Q: What does PET-OMAD-S (machine-learned potential) give for Te4Se5 in P1 (P1 order with 67% unlike pairs)?
A: The formation energy is 0.00 eV per atom.